DFT results

[r2SCAN+rVV10] a shorted capacitor of polar (Pca21) Hf0.5Zr0.5O2 (001) between Al(110) electrodes, 8 cation planes thick, ordered alloy, fcc Al strained to fit the film, abrupt single-domain model, polarization counted from cubic fluorite, planes counted from the interface that the polarization points away from (remark: not checked against measurements; the electrode is strained by up to 6.9%; an electrode reconstructed): electronic density of states D(E_F) in cation layer 7 = 0.023 per eV per cation, electronic density of states D(E_F) in cation layer 8 = 0.23 per eV per cation
[r2SCAN+rVV10] tetragonal P4mm PbZr0.5Ti0.5O3(001) ferroelectric capacitor with Ag(001) electrodes under short-circuit boundary conditions, 17 cation planes thick, ending in (Zr,Ti)O2, ordered alloy, fcc Ag strained to fit the film, abrupt single-domain model, planes counted from the interface that the polarization points away from (remark: not checked against measurements): electronic density of states D(E_F) in cation layer 7 = 5.6e-07 per eV per cation, electronic density of states D(E_F) in cation layer 8 = 4e-08 per eV per cation, electronic density of states D(E_F) in cation layer 9 = 1.7e-07 per eV per cation, electronic density of states D(E_F) in cation layer 10 = 6.3e-08 per eV per cation, electronic density of states D(E_F) in cation layer 11 = 2.8e-06 per eV per cation, electronic density of states D(E_F) in cation layer 12 = 1.8e-06 per eV per cation